Simulation summary

the gas-phase protolysis Rh(acac)(cod) + (CH3)3CNH2 → Rh((CH3)3CNH)(cod) + Hacac (Hacac: acetylacetone (enol), acac: acetylacetonate, cod: 1,5-cyclooctadiene) was studied in ωB97X-D3(BJ), where its r(Rh–O) of the reacting bond in the first reactant equals 2.05 angstrom, its Mayer bond order of the first reactant's reacting rhodium–oxygen bond equals 0.70, its q$_{Hirshfeld}$(Rh) in the first reactant equals 0.34 e, its d(H–N) of the reacting bond in the second reactant equals 1.02 angstrom and its Mayer bond index for the H-N bond that reacts in the second reactant equals 0.99.